Computed values

Task: estimate the optB88-vdW result for the (100) surface of BaI4 in P-1 (23.0 Å film) (remark: doubtful: it includes the strain energy of another functional's geometry).
Answer: surface energy 0.28 J/m2

Q: What does SG4 give for trigonal Rb2NaRhCl6 in No. 164?
A: The formation energy is -1.40 eV/atom.

Task: estimate the r2SCAN result for trigonal MnNi3Ga2 in No. 164.
Answer: formation energy -0.38 eV/atom

Q: What does r2SCAN give for a slab cut parallel to the (001) plane of niobium (about 14 Å thick, with Ti for the outermost Nb)?
A: The density of states within about 0.2 eV of the Fermi level is 0.997 states/eV per atom, the spin polarisation near the Fermi level is 8.95 % and the largest spin moment on one atom is 1.189 μB.

Task: estimate the optB88-vdW result for orthorhombic Zr4Zn2ON in No. 38.
Answer: density of states within about 0.4 eV of the Fermi level 0.516 states/eV per atom

Task: estimate the PBEsol result for a slab cut parallel to the (001) plane of Co2Ni (about 10 Å thick ({100} on the underlying cubic axes), with Ru for the outermost Co).
Answer: work function 4.99 eV

Task: estimate the rev-vdW-DF2 result for a neutral vacancy on the zirconium sublattice (VZr) in cubic Hf6Zr2N in No. 225 (36-atom cell).
Answer: density of states within about 0.4 eV of the Fermi level 1.056 states/eV per atom

Q: What does r2SCAN give for substitutional vanadium on the molybdenum site in trigonal molybdenum mononitride in No. 156 (1 in 18)?
A: The substitution energy is -2.04 eV.

Task: estimate the LDA result for substitutional tungsten on the molybdenum site (W_{Mo}) (site 2 of 2) in orthorhombic VMo2TaS8 in No. 25 (1 in 4).
Answer: density of states within about 0.4 eV of the Fermi level 0.526 states/eV per atom

Q: What does PBEsol give for a (100) slab of tetragonal HfTiTa2Ge2 in No. 107 (5.7 Å film)?
A: The work function is 4.14 eV.

Q: What does SevenNet-0+D3(BJ) (machine-learned potential) give for monoclinic InAl4As2Sb3 in No. 8?
A: The shear modulus (Hill average) is 19.21 GPa, the Young's modulus (Hill average) is 51.80 GPa, the Poisson's ratio (Hill average) is 0.349, the Vickers hardness (empirical estimate) is 2.900 GPa, the longitudinal speed of sound in a polycrystal is 4.284 km/s and the transverse speed of sound in a polycrystal is 2.065 km/s.

Q: What does r²SCAN+D4 give for a (100) slab of orthorhombic K2MgH3F in No. 71 (9.9 Å film)?
A: The electron affinity is 0.52 eV.